First-principles data

[r²SCAN] Al3Rh2Ca2 (C2/m): imaginary part of the interband dielectric function at 3 eV = 9.7, imaginary part of the interband dielectric function at 5 eV = 4.2